First-principles data

Task: estimate the PBEsol ΔSCF on HSE06 geometries result for an Al atom (bonded to 3 O at 1.78 to 1.86 Å and 1 Al at 2.67 Å; 1.6 Å from the defect's centre; 4.0 Å into the amorphous Al2O3 from the interface) at an O vacancy (charge -2; 5.2 Å into the amorphous Al2O3 from the interface) in a stack of amorphous Al2O3 on amorphous SiO2 (remark: atoms' shifts narrowly missed their lab check; one small model of the interface; the frozen core made Al's shifts 12% off in test molecules).
Answer: ΔE_B(Al 2p) referenced to the average line position inside the a-Al2O3 layer without the defect -1.90 eV, Al 2p binding energy shift due to initial-state effects, relative to the line averaged over the interior of the amorphous Al2O3 before the defect is introduced -1.31 eV and final-state shift ΔE_FS(Al 2p) vs. the mean line inside a-Al2O3 without the defect -0.59 eV

Q: What does HSE06 ΔSCF give for an Al atom (bonded to 1 H at 1.76 Å and 4 O at 1.78 to 1.96 Å; bonded to the added H; 1.6 Å into the amorphous Al2O3 from the interface at the Si face (0001) of 4H-SiC) at interstitial H (charge -1; 2.8 Å into the amorphous Al2O3 from the interface at the Si face (0001) of 4H-SiC) in a stack of Al2O3/4H-SiC(0001) (remark: atoms' shifts narrowly missed their lab check; one small model of the interface; includes a wider rearrangement of the stack; atoms move off their sites; the frozen core made Al's shifts 12% off in test molecules)?
A: The Al 2p CLS vs. the same atom with the defect absent is -1.12 eV.

Task: estimate the r²SCAN ΔSCF result for the complex formed by an aluminum-for-germanium substitution and a silicon-for-germanium substitution in rutile germania (charge -1, atom: Al with 6 O at 1.89 to 1.91 Å, part of the defect) (remark: such values missed their lab check, which had only other elements).
Answer: Al 2p core-level binding energy shift relative to substitutional Al on the Ge site in charge state -1 0.09 eV, initial-state component of the Al 2p XPS chemical shift, referenced to aluminum substituting for germanium in the -1 charge state 0.09 eV and final-state component of the Al 2p CLS (vs. Al_Ge with q = -1) 0.00 eV

Task: estimate the r²SCAN ΔSCF on HSE06 geometries result for an Al atom (bonded to 4 O at 1.71 to 1.78 Å; 4.9 Å from the defect's centre; 0.9 Å into the amorphous Al2O3 from the interface) at an O vacancy with added H (charge +3; 2.1 Å into the amorphous InGaZnO4 from the interface) in a stack of amorphous Al2O3 film on amorphous InGaZnO4 (remark: atoms' shifts narrowly missed their lab check; one small model of the interface; includes a wider rearrangement of the stack; an unsure alignment; atoms move off their sites; the passivant doesn't stay bonded at the defect; the frozen core made Al's shifts 12% off in test molecules).
Answer: Al 2p CLS vs. the same atom with the defect absent 0.42 eV